Relaxed structures from a DFT study of a vacancy of C next to a vacancy of Si in SiC (P63mc)

They can include metastable forms and reference structures, such as a clean host or a free molecule. Learned potentials proposed many of the starting structures, and made any amorphous part.

A periodic cell (199 C and 199 Si atoms, net moment 2 μB), relaxed in DD-r2SCAN (15.1% exact exchange):
398
Lattice="15.3472 0 0 -7.6736 13.291 0 0 0 20.0951" pbc="T T T"
Si 6.132 0 0.006
Si 9.201 0.002 -0.002
Si 1.531 2.66 -0.001
Si 4.6 2.652 0.006
Si 7.667 2.659 0
Si 3.067 5.315 0
Si 6.137 5.318 0.002
Si 9.204 5.322 0
Si 12.272 5.322 -0.002
Si -4.607 7.981 0.006
Si -1.537 7.976 0.001
Si 1.533 7.976 -0.001
Si 4.604 7.977 0
Si 7.677 7.981 0.006
Si -6.124 10.645 0.032
Si -3.07 10.633 0.008
Si -0.002 10.634 0.001
Si 6.135 10.635 -0.001
Si -4.607 13.273 0.032
C 3.183 0.048 1.853
C 9.213 0.003 1.882
C 12.273 0.015 1.872
C 1.518 2.624 1.877
C 4.598 2.663 1.888
C 7.668 2.659 1.884
C 10.733 2.664 1.88
C 13.797 2.655 1.872
C -0.001 5.311 1.882
C 3.065 5.308 1.884
C 6.136 5.318 1.884
C 9.205 5.321 1.884
C 12.278 5.311 1.882
C -4.593 7.967 1.888
C -1.529 7.97 1.885
C 1.537 7.973 1.884
C 4.609 7.983 1.884
C 7.667 7.978 1.888
C 9.224 10.511 1.854
C -3.056 10.625 1.887
C 0.007 10.63 1.885
C 3.074 10.636 1.882
C 6.161 10.664 1.877
C -1.522 13.285 1.888
Si 3.063 1.738 2.522
Si -0.031 1.788 2.501
Si 6.132 1.766 2.512
Si 9.2 1.774 2.512
Si 12.258 1.783 2.51
Si -1.536 4.435 2.514
Si 1.525 4.422 2.516
Si 4.604 4.427 2.514
Si 7.671 4.432 2.512
Si 10.737 4.436 2.512
Si -3.066 7.087 2.513
Si 0.002 7.087 2.513
Si 3.069 7.089 2.514
Si 6.142 7.09 2.514
Si 9.211 7.098 2.512
Si -1.531 9.744 2.514
Si 1.537 9.746 2.513
Si -4.599 9.762 2.521
Si 4.607 9.759 2.516
Si 7.7 9.77 2.522
Si -3.08 12.393 2.521
Si 0.003 12.403 2.513
Si 3.064 12.404 2.514
Si 6.11 12.424 2.501
C -0.005 1.754 4.375
C 3.075 1.772 4.404
C 6.14 1.77 4.403
C 9.207 1.772 4.401
C 12.272 1.775 4.395
C -1.533 4.425 4.4
C 1.534 4.423 4.401
C 4.606 4.43 4.404
C 7.674 4.43 4.403
C 10.743 4.431 4.401
C -3.064 7.083 4.403
C 0.004 7.084 4.403
C 3.072 7.087 4.402
C 6.14 7.088 4.404
C 9.211 7.089 4.403
C -4.591 9.738 4.408
C -1.527 9.743 4.405
C 1.541 9.746 4.403
C 7.677 9.742 4.404
C 4.61 9.751 4.4
C -3.055 12.398 4.408
C 0.007 12.403 4.403
C 3.075 12.406 4.4
C 6.152 12.418 4.375
C -6.127 12.398 4.542
Si 9.209 0 5.023
Si 12.279 0.007 5.016
Si 1.545 2.647 5.013
Si 4.606 2.656 5.023
Si 7.671 2.658 5.023
Si 10.737 2.661 5.023
Si 13.807 2.654 5.016
Si -3.069 5.315 5.023
Si 0.002 5.313 5.024
Si 3.072 5.313 5.022
Si 6.139 5.316 5.024
Si 9.207 5.319 5.023
Si -4.599 7.974 5.023
Si -1.532 7.973 5.024
Si 1.537 7.973 5.024
Si 4.608 7.974 5.022
Si 7.677 7.975 5.022
Si -6.127 10.632 5.004
Si -3.065 10.63 5.026
Si 0.003 10.631 5.024
Si 3.073 10.633 5.024
Si 6.153 10.63 5.013
Si -7.652 13.279 5.01
Si -4.597 13.282 5.004
Si -1.532 13.287 5.023
C 3.082 0.001 6.911
C 6.145 -0.001 6.909
C 9.212 -0.001 6.907
C 12.283 -0.001 6.899
C 15.344 0.002 6.906
C -1.532 2.654 6.899
C 1.532 2.652 6.898
C 4.607 2.657 6.908
C 7.675 2.658 6.908
C 10.744 2.658 6.906
C -3.067 5.314 6.907
C 0.001 5.314 6.907
C 3.07 5.315 6.906
C 6.14 5.316 6.908
C 9.21 5.315 6.908
C -4.601 7.97 6.909
C -1.532 7.972 6.909
C 1.537 7.973 6.908
C 4.606 7.975 6.906
C 7.676 7.973 6.908
C -3.064 10.63 6.911
C 0.004 10.632 6.909
C 3.073 10.633 6.907
C 6.143 10.638 6.898
C 9.213 10.622 6.911
Si 1.541 0.879 7.529
Si 4.608 0.884 7.537
Si 7.675 0.885 7.536
Si 10.745 0.885 7.533
Si 13.816 0.884 7.534
Si 0.002 3.541 7.532
Si 3.07 3.54 7.531
Si 6.139 3.544 7.536
Si 9.208 3.544 7.535
Si 12.28 3.543 7.533
Si -1.533 6.201 7.536
Si 1.536 6.201 7.535
Si 4.606 6.202 7.535
Si 7.674 6.202 7.536
Si 10.745 6.201 7.536
Si -3.068 8.86 7.537
Si 0.002 8.86 7.536
Si 3.071 8.86 7.535
Si 6.143 8.862 7.531
Si 9.212 8.858 7.537
Si -4.603 11.518 7.531
Si -1.533 11.518 7.537
Si 1.537 11.518 7.536
Si 4.608 11.519 7.532
Si 7.683 11.517 7.529
C 1.536 0.885 9.423
C 4.608 0.886 9.429
C 7.676 0.886 9.427
C 10.745 0.885 9.423
C 13.812 0.886 9.425
C 0.001 3.542 9.423
C 3.069 3.543 9.423
C 6.14 3.544 9.427
C 9.209 3.544 9.426
C 12.28 3.543 9.423
C -1.533 6.201 9.426
C 1.535 6.202 9.425
C 4.604 6.202 9.425
C 7.674 6.202 9.427
C 10.744 6.201 9.427
C -3.068 8.859 9.428
C 0.001 8.86 9.427
C 3.07 8.861 9.425
C 6.14 8.862 9.423
C 9.21 8.857 9.429
C -4.602 11.518 9.426
C -1.533 11.518 9.428
C 1.536 11.519 9.426
C 4.606 11.519 9.423
C 7.675 11.518 9.423
Si 0.002 -0.001 10.044
Si 3.071 -0.001 10.045
Si 6.14 0 10.048
Si 9.21 0 10.046
Si 12.279 0 10.046
Si -1.534 2.657 10.046
Si 1.535 2.656 10.044
Si 4.605 2.657 10.046
Si 7.674 2.658 10.047
Si 10.744 2.658 10.045
Si -3.068 5.315 10.046
Si 0.001 5.315 10.046
Si 3.07 5.315 10.045
Si 6.139 5.316 10.046
Si 9.209 5.316 10.047
Si -4.603 7.974 10.048
Si -1.534 7.974 10.047
Si 1.535 7.974 10.046
Si 4.605 7.975 10.045
Si 7.675 7.975 10.046
Si -6.137 10.632 10.045
Si -3.069 10.633 10.047
Si 0.001 10.633 10.047
Si 3.071 10.633 10.046
Si 6.141 10.634 10.044
C 0 0 11.931
C 3.069 0 11.931
C 6.139 0 11.933
C 9.209 0 11.931
C 12.278 0 11.931
C -1.535 2.658 11.931
C 1.534 2.658 11.931
C 4.603 2.659 11.932
C 7.673 2.659 11.931
C 10.743 2.658 11.93
C -3.069 5.316 11.931
C 0 5.316 11.931
C 3.069 5.316 11.931
C 6.138 5.317 11.931
C 9.208 5.317 11.931
C -4.604 7.975 11.933
C -1.534 7.974 11.932
C 1.535 7.974 11.931
C 4.604 7.975 11.931
C 7.673 7.975 11.932
C -6.139 10.633 11.931
C -3.07 10.633 11.933
C 0 10.633 11.932
C 3.07 10.633 11.931
C 6.139 10.633 11.931
Si 0 1.772 12.558
Si 3.069 1.772 12.56
Si 6.138 1.772 12.56
Si 9.207 1.772 12.558
Si 12.277 1.772 12.558
Si -1.535 4.431 12.559
Si 1.535 4.429 12.56
Si 4.604 4.431 12.559
Si 7.673 4.431 12.559
Si 10.742 4.431 12.558
Si -3.07 7.089 12.559
Si 0 7.089 12.559
Si 3.07 7.088 12.559
Si 6.139 7.089 12.559
Si 9.208 7.089 12.56
Si -4.605 9.748 12.561
Si -1.535 9.747 12.56
Si 1.535 9.747 12.559
Si 4.605 9.747 12.56
Si 7.674 9.747 12.56
Si -6.139 12.405 12.559
Si -3.07 12.405 12.561
Si 0 12.405 12.559
Si 3.069 12.405 12.559
Si 6.139 12.405 12.558
C 6.137 1.773 14.45
C 9.206 1.773 14.449
C 12.276 1.773 14.449
C 4.603 4.431 14.45
C 7.672 4.431 14.45
C 10.741 4.432 14.449
C -3.07 7.09 14.45
C -0.001 7.089 14.45
C 6.138 7.089 14.45
C 9.207 7.09 14.45
C 1.534 9.747 14.45
C -0.002 12.405 14.45
C -0.002 1.773 14.451
C 3.067 1.772 14.451
C -1.536 4.431 14.45
C 1.534 4.429 14.452
C 3.069 7.089 14.45
C -4.607 9.749 14.452
C -1.536 9.748 14.45
C 4.604 9.748 14.452
C 7.672 9.748 14.451
C -6.141 12.406 14.452
C -3.072 12.406 14.452
C 3.068 12.406 14.45
C 6.137 12.406 14.451
Si -0.001 0.001 15.068
Si 3.066 0.001 15.074
Si 6.137 0.001 15.071
Si 9.205 0.001 15.07
Si 12.275 0.001 15.068
Si -1.537 2.66 15.068
Si 1.534 2.657 15.073
Si 4.603 2.659 15.071
Si 7.671 2.659 15.07
Si 10.74 2.66 15.068
Si -3.072 5.319 15.07
Si -0.001 5.317 15.07
Si 3.069 5.317 15.071
Si 6.137 5.317 15.071
Si 9.206 5.318 15.07
Si -4.606 7.976 15.071
Si -1.536 7.976 15.071
Si 1.534 7.975 15.07
Si 4.604 7.975 15.071
Si 7.672 7.975 15.071
Si -6.141 10.635 15.074
Si -3.071 10.634 15.073
Si -0.002 10.633 15.071
Si 3.068 10.633 15.07
Si 6.139 10.634 15.073
C 3.063 0.002 16.962
C 6.136 0 16.954
C 9.205 0.001 16.954
C 12.274 0.002 16.956
C 15.342 0.003 16.958
C 1.531 2.655 16.963
C 4.601 2.659 16.954
C 7.67 2.659 16.954
C 10.739 2.661 16.953
C 13.809 2.66 16.956
C -3.072 5.319 16.954
C -0.002 5.317 16.955
C 3.067 5.316 16.956
C 6.137 5.318 16.956
C 9.205 5.319 16.954
C -4.606 7.977 16.954
C -1.536 7.976 16.955
C 1.533 7.975 16.955
C 4.603 7.976 16.956
C 7.671 7.977 16.954
C -3.071 10.634 16.956
C -0.002 10.634 16.955
C 3.068 10.634 16.955
C 6.14 10.637 16.963
C 9.204 10.637 16.962
Si 1.529 0.883 17.589
Si 4.602 0.887 17.587
Si 7.668 0.887 17.584
Si 10.736 0.89 17.58
Si 13.807 0.889 17.574
Si -0.003 3.547 17.583
Si 3.069 3.544 17.585
Si 6.135 3.545 17.585
Si 9.203 3.548 17.583
Si 12.271 3.549 17.58
Si -1.538 6.205 17.583
Si 1.533 6.204 17.583
Si 4.603 6.203 17.585
Si 7.671 6.205 17.585
Si 10.739 6.206 17.584
Si -3.072 8.862 17.586
Si -0.002 8.862 17.584
Si 3.068 8.861 17.583
Si 6.139 8.861 17.585
Si 9.206 8.862 17.587
Si -4.604 11.519 17.592
Si -1.537 11.52 17.586
Si 1.531 11.52 17.583
Si 4.6 11.52 17.583
Si 7.674 11.526 17.589
C 1.52 0.88 19.507
C 4.598 0.886 19.468
C 7.668 0.887 19.473
C 10.734 0.891 19.47
C 13.797 0.895 19.479
C -0.005 3.545 19.473
C 3.064 3.541 19.476
C 6.133 3.545 19.475
C 9.202 3.548 19.472
C 12.269 3.549 19.47
C -1.537 6.203 19.473
C 1.533 6.203 19.474
C 4.601 6.204 19.476
C 7.67 6.207 19.475
C 10.739 6.206 19.474
C -3.07 8.861 19.475
C 0 8.861 19.474
C 3.068 8.862 19.474
C 6.139 8.867 19.476
C 9.205 8.866 19.468
C -4.603 11.518 19.474
C -1.535 11.519 19.475
C 1.533 11.521 19.473
C 4.601 11.523 19.473
C 7.671 11.535 19.507
Si 12.258 0.003 20.085
Si 15.319 0.016 20.061
Si 10.733 2.664 20.092
Si 13.8 2.674 20.085
Si -0.003 5.319 20.093
Si 3.065 10.634 20.093

A periodic cell (199 C and 199 Si atoms, charge -1, net moment 1 μB), relaxed in DD-r2SCAN (15.1% exact exchange):
398
Lattice="15.3472 0 0 -7.6736 13.291 0 0 0 20.0951" pbc="T T T"
Si 0 0 0
Si 3.069 0 0
Si 6.138 0 0.001
Si 9.208 0 0.001
Si 12.278 0 0
Si -1.535 2.659 0.001
Si 1.534 2.659 0.001
Si 4.603 2.659 0.002
Si 7.673 2.659 0.002
Si 10.743 2.659 0.002
Si -3.069 5.317 0.002
Si 0 5.317 0.002
Si 3.069 5.317 0.002
Si 6.138 5.317 0.002
Si 9.208 5.317 0.002
Si -4.604 7.975 0.001
Si -1.535 7.975 0.001
Si 1.535 7.975 0.001
Si 4.604 7.975 0.001
Si 7.673 7.975 0.001
Si -6.139 10.633 0
Si -3.07 10.633 0
Si 0 10.633 0
Si 3.069 10.633 0
Si 6.139 10.633 0
C 0 0 1.882
C 3.068 0 1.88
C 6.138 0 1.881
C 9.209 0 1.881
C 12.278 0 1.88
C -1.534 2.659 1.882
C 1.534 2.659 1.882
C 4.603 2.658 1.881
C 7.673 2.658 1.88
C 10.744 2.658 1.881
C -3.069 5.316 1.883
C 0 5.317 1.884
C 3.069 5.316 1.883
C 6.138 5.316 1.882
C 9.208 5.316 1.882
C -4.604 7.974 1.882
C -1.535 7.975 1.884
C 1.535 7.975 1.884
C 4.603 7.974 1.882
C 7.673 7.974 1.881
C -6.139 10.632 1.882
C -3.07 10.632 1.881
C 0 10.633 1.882
C 3.069 10.632 1.881
C 6.139 10.632 1.882
Si 0 1.772 2.514
Si 3.069 1.772 2.514
Si 6.139 1.773 2.515
Si 9.208 1.773 2.515
Si 12.278 1.772 2.514
Si -1.536 4.43 2.516
Si 1.535 4.43 2.516
Si 4.604 4.43 2.517
Si 7.673 4.43 2.517
Si 10.742 4.43 2.517
Si -3.07 7.088 2.516
Si 0 7.088 2.515
Si 3.07 7.088 2.516
Si 6.139 7.088 2.515
Si 9.208 7.088 2.515
Si -4.604 9.746 2.514
Si -1.535 9.747 2.514
Si 1.534 9.747 2.514
Si 4.604 9.746 2.514
Si 7.673 9.745 2.514
Si -6.139 12.404 2.513
Si -3.071 12.405 2.512
Si 0 12.405 2.513
Si 3.07 12.405 2.512
Si 6.139 12.404 2.513
C 0 1.772 4.401
C 3.067 1.771 4.397
C 6.139 1.772 4.395
C 9.208 1.772 4.395
C 12.279 1.771 4.397
C -1.535 4.43 4.404
C 1.535 4.43 4.404
C 4.604 4.429 4.401
C 7.673 4.43 4.397
C 10.743 4.429 4.401
C -3.07 7.087 4.404
C 0 7.088 4.404
C 3.069 7.087 4.404
C 6.138 7.088 4.399
C 9.208 7.088 4.399
C -4.604 9.745 4.402
C -1.535 9.747 4.403
C 1.534 9.747 4.403
C 4.604 9.745 4.402
C 7.673 9.745 4.401
C -6.14 12.403 4.4
C -3.072 12.403 4.396
C 0 12.405 4.398
C 3.072 12.403 4.396
C 6.139 12.403 4.4
Si 0 -0.001 5.023
Si 3.068 0 5.023
Si 6.136 0.003 5.02
Si 9.211 0.003 5.02
Si 12.278 0 5.023
Si 1.536 2.657 5.027
Si 4.605 2.656 5.03
Si 7.673 2.661 5.036
Si 10.741 2.656 5.03
Si 13.811 2.657 5.027
Si 0 5.315 5.028
Si 3.073 5.313 5.031
Si 6.141 5.313 5.033
Si 9.205 5.313 5.033
Si 12.274 5.313 5.031
Si -1.536 7.974 5.027
Si 1.535 7.974 5.027
Si 4.606 7.972 5.028
Si 7.673 7.971 5.027
Si 10.741 7.972 5.028
Si -3.071 10.634 5.025
Si 0 10.636 5.026
Si 3.07 10.634 5.025
Si 6.139 10.631 5.024
Si 9.208 10.631 5.024
C 6.133 0.001 6.892
C 9.214 0.001 6.892
C -1.535 2.657 6.907
C 1.534 2.657 6.907
C 4.602 2.651 6.896
C 7.673 2.663 6.902
C 10.745 2.651 6.896
C 0 5.316 6.91
C 3.072 5.314 6.913
C 6.142 5.314 6.9
C 9.204 5.314 6.9
C 12.275 5.314 6.913
C -1.535 7.975 6.909
C 1.535 7.975 6.909
C 4.604 7.972 6.909
C 7.673 7.973 6.907
C 10.743 7.972 6.909
C -3.07 10.633 6.907
C 0 10.636 6.91
C 3.069 10.633 6.907
C 6.139 10.631 6.907
C 9.208 10.631 6.907
C -7.674 13.289 6.906
C -4.607 13.288 6.905
C 4.607 13.288 6.905
Si 1.534 0.886 7.534
Si 4.605 0.892 7.53
Si 7.673 0.905 7.521
Si 10.742 0.892 7.53
Si 13.812 0.886 7.534
Si 0 3.541 7.538
Si 3.079 3.537 7.547
Si 12.268 3.537 7.547
Si -1.539 6.2 7.539
Si 1.538 6.2 7.539
Si 4.616 6.192 7.547
Si 7.673 6.188 7.537
Si 10.73 6.192 7.547
Si -3.073 8.861 7.537
Si 0 8.864 7.537
Si 3.072 8.861 7.537
Si 6.14 8.856 7.536
Si 9.207 8.856 7.536
Si -4.606 11.519 7.534
Si -1.536 11.53 7.535
Si 1.535 11.53 7.535
Si 4.605 11.519 7.534
Si 7.673 11.517 7.534
Si 6.141 3.535 7.592
Si 9.206 3.535 7.592
C 7.673 0.713 9.348
C 1.529 0.884 9.426
C 4.589 0.888 9.421
C 10.757 0.888 9.421
C 13.818 0.884 9.426
C 0 3.544 9.429
C 3.042 3.534 9.436
C 12.305 3.534 9.436
C 6.027 3.586 9.385
C 9.32 3.586 9.385
C -1.535 6.205 9.429
C 1.535 6.205 9.429
C 4.604 6.219 9.436
C 7.673 6.195 9.424
C 10.742 6.219 9.436
C -3.07 8.867 9.428
C 0 8.868 9.428
C 3.069 8.867 9.428
C 6.141 8.861 9.427
C 9.206 8.861 9.427
C -4.609 11.519 9.426
C -1.545 11.522 9.429
C 1.544 11.522 9.429
C 4.609 11.519 9.426
C 7.673 11.518 9.425
Si 3.068 0.005 10.037
Si 6.128 0.03 10.03
Si 9.218 0.03 10.03
Si 12.278 0.005 10.037
Si -1.53 2.66 10.042
Si 1.53 2.66 10.042
Si 4.639 2.683 10.014
Si 10.707 2.683 10.014
Si 0 5.317 10.042
Si 3.078 5.31 10.036
Si 6.15 5.25 10.012
Si 9.197 5.25 10.012
Si 12.268 5.31 10.036
Si -1.536 7.978 10.042
Si 1.536 7.978 10.042
Si 4.605 7.972 10.041
Si 7.673 7.955 10.035
Si 10.742 7.972 10.041
Si -3.072 10.637 10.041
Si 0 10.647 10.038
Si 3.072 10.637 10.041
Si 6.14 10.629 10.041
Si 9.206 10.629 10.041
Si -7.674 13.29 10.042
C 0 0 11.931
C 3.07 0.004 11.929
C 6.159 0.036 11.925
C 9.188 0.036 11.925
C 12.277 0.004 11.929
C 1.536 2.659 11.933
C 4.62 2.669 11.928
C 10.726 2.669 11.928
C 13.81 2.659 11.933
C -3.07 5.318 11.931
C 0 5.318 11.931
C 3.07 5.318 11.931
C 6.147 5.283 11.927
C 9.2 5.283 11.927
C -1.535 7.98 11.931
C 1.535 7.98 11.931
C 4.607 7.971 11.932
C 7.673 7.968 11.929
C 10.74 7.971 11.932
C -6.14 10.633 11.93
C -3.066 10.644 11.931
C 0 10.644 11.929
C 3.066 10.644 11.931
C 6.139 10.633 11.93
Si 0 1.771 12.56
Si 3.076 1.773 12.557
Si 6.127 1.788 12.58
Si 9.22 1.788 12.58
Si 12.271 1.773 12.557
Si -1.536 4.432 12.555
Si 1.536 4.432 12.555
Si 4.602 4.432 12.554
Si 7.673 4.433 12.579
Si 10.745 4.432 12.554
Si -3.07 7.088 12.554
Si 0 7.091 12.555
Si 3.069 7.088 12.554
Si 6.146 7.077 12.554
Si 9.2 7.077 12.554
Si -4.607 9.748 12.558
Si 4.606 9.748 12.558
Si 7.673 9.742 12.554
Si -1.534 9.752 12.555
Si 1.533 9.752 12.555
Si -6.139 12.406 12.556
Si -3.07 12.422 12.558
Si 0 12.414 12.553
Si 3.07 12.422 12.558
Si 6.138 12.406 12.556
C -1.534 4.432 14.449
C 1.534 4.432 14.449
C 4.601 4.433 14.45
C 10.746 4.433 14.45
C -3.069 7.091 14.449
C 0 7.091 14.448
C 3.068 7.091 14.449
C 6.139 7.086 14.448
C 9.207 7.086 14.448
C -4.604 9.749 14.449
C -1.535 9.75 14.448
C 1.534 9.75 14.448
C 4.604 9.749 14.449
C 7.673 9.746 14.448
C -6.138 12.406 14.449
C -3.067 12.411 14.448
C 0 12.409 14.446
C 3.067 12.411 14.448
C 6.138 12.406 14.449
C 0 1.772 14.451
C 3.071 1.774 14.45
C 6.143 1.779 14.456
C 9.204 1.779 14.456
C 12.276 1.774 14.45
C 7.673 4.425 14.456
Si 0 0.001 15.07
Si 3.068 0.002 15.07
Si 12.278 0.002 15.07
Si -1.534 2.66 15.069
Si 1.534 2.66 15.069
Si 4.597 2.667 15.073
Si 7.673 2.661 15.088
Si 10.749 2.667 15.073
Si -3.067 5.319 15.069
Si 0 5.318 15.068
Si 3.066 5.319 15.069
Si 6.131 5.318 15.071
Si 9.216 5.318 15.071
Si -4.604 7.975 15.067
Si -1.535 7.976 15.068
Si 1.534 7.976 15.068
Si 4.603 7.975 15.067
Si 7.673 7.974 15.069
Si -6.14 10.633 15.069
Si -3.069 10.635 15.068
Si 0 10.634 15.068
Si 3.069 10.635 15.068
Si 6.139 10.633 15.069
Si -1.533 13.289 15.071
Si 1.532 13.289 15.071
C 0 0 16.954
C 3.069 0.001 16.954
C 6.139 0.002 16.954
C 9.207 0.002 16.954
C 12.277 0.001 16.954
C -1.535 2.659 16.954
C 1.534 2.659 16.954
C 4.604 2.66 16.955
C 7.673 2.659 16.962
C 10.742 2.66 16.955
C -3.069 5.318 16.954
C 0 5.318 16.954
C 3.068 5.318 16.954
C 6.139 5.316 16.954
C 9.208 5.316 16.954
C -4.605 7.975 16.953
C -1.535 7.976 16.953
C 1.534 7.976 16.953
C 4.604 7.975 16.953
C 7.673 7.975 16.954
C -6.139 10.633 16.954
C -3.07 10.635 16.952
C 0 10.635 16.953
C 3.069 10.635 16.952
C 6.139 10.633 16.954
Si 1.534 0.887 17.583
Si 4.603 0.887 17.584
Si 7.673 0.886 17.588
Si 10.744 0.887 17.584
Si 13.813 0.887 17.583
Si 0 3.546 17.583
Si 3.068 3.546 17.584
Si 6.137 3.546 17.588
Si 9.21 3.546 17.588
Si 12.279 3.546 17.584
Si -1.534 6.204 17.584
Si 1.534 6.204 17.584
Si 4.603 6.204 17.584
Si 7.673 6.204 17.584
Si 10.744 6.204 17.584
Si -3.07 8.862 17.582
Si 0 8.862 17.583
Si 3.069 8.862 17.582
Si 6.139 8.861 17.583
Si 9.208 8.861 17.583
Si -4.605 11.519 17.583
Si -1.535 11.519 17.583
Si 1.535 11.519 17.583
Si 4.604 11.519 17.583
Si 7.673 11.519 17.583
C 1.534 0.887 19.472
C 4.604 0.887 19.472
C 7.673 0.886 19.473
C 10.743 0.887 19.472
C 13.812 0.887 19.472
C 0 3.545 19.472
C 3.069 3.545 19.472
C 6.138 3.545 19.474
C 9.209 3.545 19.474
C 12.278 3.545 19.472
C -1.535 6.203 19.473
C 1.534 6.203 19.473
C 4.604 6.203 19.472
C 7.673 6.203 19.472
C 10.743 6.203 19.472
C -3.07 8.861 19.471
C 0 8.861 19.472
C 3.069 8.861 19.471
C 6.138 8.861 19.472
C 9.208 8.861 19.472
C -4.605 11.519 19.472
C -1.535 11.519 19.471
C 1.535 11.519 19.471
C 4.604 11.519 19.472
C 7.673 11.519 19.472
